According to DFT (r2SCAN), Pt$_5$VGe (P4/mmm) has a mean Bader basin volume (V) of 9.2 Å³, a mean Bader basin volume (Pt) of 17.7 Å³ and a mean Bader basin volume (Ge) of 11.2 Å³.
According to DFT (r2SCAN), CoMo$_{12}$Si$_3$ (Pmmm) has a mean Bader basin volume (Mo) of 14.7 Å³, a mean Bader basin volume (Co) of 12.6 Å³ and a mean Bader basin volume (Si) of 14.6 Å³.
At the DFT (r2SCAN) level, Zr2V3Al (R-3m) shows a mean Bader basin volume (Zr) of 17.0 Å³, a mean Bader basin volume (V) of 17.2 Å³ and a mean Bader basin volume (Al) of 19.3 Å³.
According to DFT (r2SCAN), ZnAgCa$_2$N (P2$_1$/m) has a mean Bader basin volume (Ca) of 14.3 Å³, a mean Bader basin volume (Ag) of 36.0 Å³, a mean Bader basin volume (Zn) of 16.5 Å³ and a mean Bader basin volume (N) of 17.7 Å³.
At the DFT (r2SCAN) level, AuTi$_3$H$_3$ (Pm$\bar{3}$n) shows a mean Bader basin volume (Ti) of 10.1 Å³, a mean Bader basin volume (Au) of 27.1 Å³ and a mean Bader basin volume (H) of 5.2 Å³.
According to DFT (r2SCAN), AlZnTi$_6$ (P4/mmm) has a mean Bader basin volume (Ti) of 14.5 Å³, a mean Bader basin volume (Zn) of 21.6 Å³ and a mean Bader basin volume (Al) of 22.3 Å³.
According to DFT (r2SCAN), BeHgS$_2$ (Pna2$_1$) has a mean Bader basin volume (Hg) of 22.9 Å³, a mean Bader basin volume (Be) of 2.0 Å³ and a mean Bader basin volume (S) of 26.0 Å³.
According to DFT (r2SCAN), GaZn$_2$La (Amm2) has a mean Bader basin volume (La) of 22.7 Å³, a mean Bader basin volume (Zn) of 18.7 Å³ and a mean Bader basin volume (Ga) of 21.3 Å³.
At the DFT (r2SCAN) level, SrCa3Mg8 (R3m) shows a mean Bader basin volume (Sr) of 23.9 Å³, a mean Bader basin volume (Ca) of 18.5 Å³ and a mean Bader basin volume (Mg) of 33.7 Å³.
At the DFT (r2SCAN) level, Sn$_3$PdNi$_2$Sc$_3$ (P$\bar{6}$2m) shows a mean Bader basin volume (Sc) of 11.5 Å³, a mean Bader basin volume (Ni) of 19.9 Å³, a mean Bader basin volume (Pd) of 20.2 Å³ and a mean Bader basin volume (Sn) of 23.5 Å³.
According to DFT (r2SCAN), Al$_9$Pd$_2$La$_3$ (Immm) has a mean Bader basin volume (La) of 22.5 Å³, a mean Bader basin volume (Pd) of 26.7 Å³ and a mean Bader basin volume (Al) of 18.3 Å³.
At the DFT (r2SCAN) level, La2CoIr4P3 (P-4m2) shows a mean Bader basin volume (La) of 18.8 Å³, a mean Bader basin volume (Co) of 11.3 Å³, a mean Bader basin volume (Ir) of 19.2 Å³ and a mean Bader basin volume (P) of 14.7 Å³.
According to r2SCAN+rVV10, SnIn$_4$Te$_7$ (Pmn2$_1$) has a mean Bader basin volume (In) of 24.0 Å³, a mean Bader basin volume (Sn) of 37.1 Å³ and a mean Bader basin volume (Te) of 44.7 Å³.
According to DFT (r2SCAN), GaTi$_2$Zr (P4/mmm) has a mean Bader basin volume (Zr) of 18.2 Å³, a mean Bader basin volume (Ti) of 14.7 Å³ and a mean Bader basin volume (Ga) of 23.9 Å³.
At the DFT (r2SCAN) level, sodium tricyanomethanide (P$\bar{1}$) shows a mean Bader basin volume (Na) of 8.8 Å³, a mean Bader basin volume (C) of 10.2 Å³ and a mean Bader basin volume (N) of 22.9 Å³.
According to DFT (r2SCAN), FeGeAsO (Pmc2$_1$) has a mean Bader basin volume (Fe) of 12.6 Å³, a mean Bader basin volume (Ge) of 16.2 Å³, a mean Bader basin volume (As) of 25.8 Å³ and a mean Bader basin volume (O) of 12.8 Å³.